We ran DFT (r2SCAN) on CTaZr (P3m1, #156) and found that its Re(ε) at 633 nm is 6.5 and its imaginary part of the relative permittivity at 633 nm is 18.

We ran DFT (r2SCAN) on Ba$_3$O$_9$Sc$_2$Te (P6$_3$mc, #186) and found that its B$_0$ is 114 GPa.

When ScNb(PO4)2(SO4) (Cc) is calculated with DFT (r2SCAN), the formation enthalpy is -2.53 eV atom⁻¹.

When AuTeY$_2$ (Cmcm, #63) is calculated with r2SCAN+rVV10, the unscreened plasma energy of the conduction electrons is 2.79 eV, the minimum Drude plasma frequency over polarization directions is 1.34 eV, the lowest plasmon excitation energy is 14.18 eV, the Q$_{LSP}$ (−ε′/ε″) at 633 nm is 0.04, the solar-weighted absorptance of an optically thick sample is 53 % and the visible light transmittance of a 10 nm film is 50 %.

We ran DFT (r2SCAN) on feldspar-type Ga$_2$O$_8$Si$_2$Sr and found that its band gap pressure coefficient is 37.1 meV/GPa, its theoretical change in band gap per unit volumetric strain is -3.10 eV, its theoretical a$_V$ (lowest direct gap) is -3.34 eV and its bulk modulus under hydrostatic loading is 83.7 GPa.

We ran r2SCAN shifted to the HSE06 gap + SOC on CsO$_6$TaU (Imma, #74) and found that its n$_a$(589 nm) is 2.08, its refractive index along the b axis at 589 nm is 2.06 and its n (E ∥ c, λ = 589 nm) is 2.05.

We ran r2SCAN+rVV10 on CsNpGe2Br8 (R-3) and found that its minimum Ge–Br interatomic distance is 2.41 Å, its minimum Np–Br interatomic distance is 2.88 Å and its minimum Cs–Br interatomic distance is 3.66 Å.

We ran DFT (r2SCAN) on AuBa$_4$N (Cmcm, #63) and found that its average Bader volume per Ba atom is 44.5 Å3, its average Bader volume per Au atom is 51.3 Å3 and its average Bader volume per N atom is 23.6 Å3.

We ran DFT (r2SCAN) on Nb$_2$PtRh (P4/mmm, #123) and found that its shortest Nb–Nb distance is 2.82 Å and its minimum Rh–Pt interatomic distance is 2.82 Å.

We ran DFT (r2SCAN) on Sc2RuSi2 (P4/mbm) and found that its shortest Si–Si distance is 2.40 Å, its minimum Ru–Si interatomic distance is 2.50 Å and its minimum Sc–Si interatomic distance is 2.67 Å.

We ran DFT (r2SCAN) on CuGeIn$_2$O$_6$ (P1, #1) and found that its G is 67.7 GPa, its Young's modulus E is 179 GPa, its Poisson's ratio σ is 0.32, its mass per unit volume is 6.90 g/cm³, its bulk modulus under hydrostatic loading is 160 GPa and its A$_U$ is 0.48.

We ran r2SCAN+rVV10 shifted to the HSE06 gap on Cs$_2$O$_2$Se$_2$U (C2/m, #12) and found that its theoretical excess of the optical onset over the energy gap is 0.07 eV, its lowest photon energy with direct absorption coefficient α$_{dir}$ ≥ 10 μm⁻¹ is 2.52 eV, its direct-transition absorption coefficient α(589 nm) is 0.00 per μm and its limiting efficiency of a 0.5-micrometre-thick solar cell based on the direct absorption spectrum is 14.4 %.

We ran DFT (r2SCAN) on Ge$_2$Mg$_2$Rh$_3$ (R3m, #160) and found that its average Bader volume per Mg atom is 5.4 Å3, its average Bader volume per Rh atom is 20.3 Å3 and its average Bader volume per Ge atom is 18.1 Å3.

When InSb$_2$Se (C2/m, #12) is calculated with r2SCAN+rVV10, the B$_0$ is 17 GPa.

We ran DFT (r2SCAN) on BaCu$_9$Si$_4$ (I4/mcm, #140) and found that its elastic modulus c$_{11}$ is 223 GPa, its elastic modulus c$_{12}$ is 99.1 GPa, its elastic modulus c$_{13}$ is 71.3 GPa, its elastic modulus c$_{33}$ is 244 GPa, its elastic modulus c$_{44}$ is 78.3 GPa and its elastic modulus c$_{66}$ is 79.3 GPa.

When Ag$_6$LaMg$_6$ (Immm, #71) is calculated with DFT (r2SCAN), the volume-normalized absorption cross section of a small nanosphere in water (400–700 nm) is 26 μm²/μm³ and the volume-normalized absorption cross section of a small nanosphere in water (700–1350 nm) is 2.5 μm²/μm³.

When Ba$_4$ORbSb$_3$ (I4/mcm, #140) is calculated with r2SCAN+rVV10, the K/G is 1.56, the longitudinal wave velocity is 3.20 km/s, the transverse sound velocity is 1.88 km/s, the average sound velocity is 2.08 km/s, the T$_D$ is 187 K and the minimum lattice thermal conductivity is 0.35 W m⁻¹ K⁻¹.

When MoO$_6$TiV (P4$_2$nm, #102) is calculated with r2SCAN+U, the electron effective mass in the ab plane is 1.9 m₀ and the electron effective mass m$_e$* along the c direction is 26 m₀.

When Ba2TeSe (Pmmn) is calculated with r2SCAN+rVV10, the theoretical E$_g$^dir (with SOC) is 1.77 eV.

When Au2SeBr3 (P-1) is calculated with r2SCAN+rVV10, the B$_0$ is 20 GPa.

We ran DFT (r2SCAN) on BaInPd$_2$ (Pmmn, #59) and found that its reflectance at 450 nm is 42 %, its reflectance at 550 nm is 53 %, its reflectance at 633 nm is 60 % and its reflectance at 650 nm is 62 %.

When C$_8$H$_{12}$ClNO$_6$ (P-1, #2) is calculated with hybrid DFT (HSE06), the theoretical E$_g$ is 5.03 eV.

We ran DFT (r2SCAN) on Nb$_{10}$O$_{19}$SiSr (P6$_3$, #173) and found that its mean Bader charge on strontium atoms is 1.70 e, its mean Bader charge on niobium atoms is 2.01 e, its mean Bader charge on silicon atoms is 3.33 e and its mean Bader charge on oxygen atoms is -1.32 e.

We ran r2SCAN+rVV10 on Sb$_2$TeZn (R3m, #160) and found that its elastic modulus c$_{11}$ is 76.1 GPa, its elastic modulus c$_{12}$ is 30.4 GPa, its elastic modulus c$_{13}$ is 18.8 GPa, its elastic modulus c$_{33}$ is 43.8 GPa, its elastic modulus c$_{44}$ is 16.5 GPa and its elastic modulus c$_{14}$ is 3.1 GPa.

When In$_2$Nb$_5$ (C2/m, #12) is calculated with DFT (r2SCAN), the worst-axis resistivity scaling figure of merit ρ$_0$ × λ is 24.2 ×10⁻¹⁶ Ω m².

When FeSi$_2$Zr$_6$ (P-62m, #189) is calculated with DFT (r2SCAN), the logarithmic volume derivative of the magnetic moment is 5.94 and the bulk modulus under hydrostatic loading is 103 GPa.

When Br$_4$In$_2$Pb (C2/m, #12) is calculated with r2SCAN+rVV10, the average Bader volume per Pb atom is 25.2 Å3, the average Bader volume per In atom is 29.0 Å3 and the average Bader volume per Br atom is 36.6 Å3.

When InMgNiPt (F-43m, #216) is calculated with DFT (r2SCAN), the interband part of Im ε(ω) at a photon energy of 3 eV is 10 and the interband part of Im ε(ω) at a photon energy of 5 eV is 6.8.

We ran hybrid DFT (HSE06) on Cs$_3$IrNaO$_4$ (C2/c, #15) and found that its theoretical minimum direct band gap is 2.47 eV.

When Ga$_4$PdSr (Pmma, #51) is calculated with DFT (r2SCAN), the minimum Pd–Ga interatomic distance is 2.40 Å and the minimum Sr–Pd interatomic distance is 3.16 Å.

When Rb2S2 (Immm) is calculated with r2SCAN+rVV10, the energy separation between the two highest valence bands is 0.11 eV.

When BaCl$_6$CsNi (I-4m2, #119) is calculated with r2SCAN+U+rVV10, the magnetization is 0.051 T and the spin polarization at the Fermi level is 100 %.